{"compound": "SnO", "space_group": "P63mc", "method": "r2SCAN", "static permittivity": 10.9, "observed": "SnO (tP4, P4/nmm): static permittivity 9.72"}
{"compound": "Lu2Rh3Al9", "space_group": "Cmcm, #63", "method": "r2SCAN", "volume [Å³/atom]": 16.2}
{"compound": "ScAg7As", "space_group": "P4/nmm", "method": "r2SCAN", "energy of formation [eV/atom]": -0.27}
{"compound": "Ag2CuSbTe4", "space_group": "I-42m", "system": "(102) surface", "method": "r2SCAN+rVV10", "work function [eV]": 5.26}
{"compound": "Mo2Os2N", "space_group": "P-6m2", "method": "Meep, on r2SCAN", "wire-grid extinction ratio at 365 nm [dB]": 46.0, "wire-grid transmittance at 365 nm [%]": 61}
{"compound": "CuAlSiO4", "space_group": "R3, #146", "system": "element: O, hole: whole", "method": "r2SCAN, with a whole hole", "first inflection of the O K edge with a whole hole [eV]": 534.5, "first peak of the O K edge with a whole hole [eV]": 538.6, "cross-section at the first peak of the O K edge with a whole hole [Mb]": 1.287, "tallest peak of the O K edge with a whole hole [eV]": 538.6}
{"compound": "ReTcB4(100) surface", "space_group": "Pmmn, #59", "method": "r2SCAN", "work function [eV]": 4.74}
{"compound": "Cs5SnBi2P", "space_group": "P21/c, #14", "method": "Boltzmann equation in r2SCAN+rVV10", "share of the lattice thermal conductivity that is tunnelling between modes at 300 K by the Boltzmann equation in r2SCAN [%]": 34.66, "ratio of the best direction's lattice thermal conductivity to the worst's at 300 K by the Boltzmann equation in r2SCAN": 1.31, "lattice thermal conductivity in its worst direction at 300 K by the Boltzmann equation in r2SCAN [W/(m K)]": 0.28, "mean width of the phonons, as a share of their frequency, at 300 K by the Boltzmann equation in r2SCAN [%]": 4.05, "mean lattice thermal conductivity in r2SCAN with dispersion forces at 300 K [W/(m K)]": 0.32}
{"compound": "Ga8Te7Se5", "space_group": "P1, #1", "method": "r2SCAN+rVV10", "bulk modulus [GPa]": 34}
{"compound": "MgAl4", "space_group": "I4/mmm, #139", "method": "r2SCAN, from the Fermi surface", "mean plasma frequency [eV]": 9.56}
{"compound": "Ta3Cr8Al", "space_group": "P3m1, #156", "method": "Ziman's formula (on r2SCAN's electron-phonon coupling, with PBEsol's spin-orbit correction)", "rise of the phonon-limited resistivity with temperature at 300 K in r2SCAN, with any correction for spin-orbit coupling [% per K]": 0.397}
{"compound": "SrLaRh2O6", "space_group": "Pmn21, #31", "method": "r2SCAN", "energy of formation [eV/atom]": -2.12}
{"compound": "ZnMoN2", "space_group": "P63mc, #186", "method": "r2SCANh", "volume [Å³/atom]": 10.4}
{"compound": "Li2PbSnBi4Sb2", "space_group": "R3m, #160", "method": "r2SCAN+rVV10", "shear modulus [GPa]": 20, "Young's modulus [GPa]": 50}
{"compound": "CdZnInOF5", "space_group": "Pna21", "method": "r2SCAN+rVV10, averaged at 300 K", "mean hole mass [mₑ]": 21.26}
{"compound": "Cu2InSeS2", "space_group": "Cc, #9", "method": "r2SCAN", "shear modulus [GPa]": 23, "Young's modulus [GPa]": 63}